First-principles data

compound  space group  system  theory  remark  result
discandium carbide  R-3m  -  r²SCAN  -  formation energy -0.64 eV per atom
LaPbO2Cl  I4mm  -  r²SCAN  -  electron band mass 0.52 m₀
cadmium metatantalate  C2/m  -  GGA-PBEsol  -  electron band mass 0.90 m₀
Ce2O2S  P-3m1  -  PBEsol+SOC  -  magnetization M 0.38 μB/atom
HfSnS2Se2  P-3m1  biaxial ε∥ = -1%, (0001) plane  PBE0  -  calculated band gap 1.36 eV
ordered Sr1.5Ca0.5Ga  P4/mmm  -  GGA-PBEsol  -  bulk modulus K 23 GPa
Hf2Mn3Ir  R-3m  -  HSEsol  not the ground state  calculated band gap 0.00 eV
BeHgS2  Cm  -  HSE  -  formation energy -0.65 eV per atom
MnCr7  I4/mmm  -  PET-OMat-S (machine-learned potential)  -  bulk modulus K 184 GPa
Ba6S5Te  C2/m  +2.25% shear, axes [001] and [010]  r²SCAN  -  mean NN distance 3.177 Å; min. S–1NN distance 3.129 Å; longest S bond length in the first coordination shell 3.319 Å
ordered SnPbSTe0.5Se0.5  Pm  uniaxially strained by +2.4% along [100]  r²SCAN+rVV10  -  longest Pb bond length in the first coordination shell 3.635 Å; mean lateral strain ε_lat -0.731 %
PtBr3I  C2/m  -  rVV10  doubtful: the gap is so narrow that the bands may be inverted  electron band mass 0.49 m₀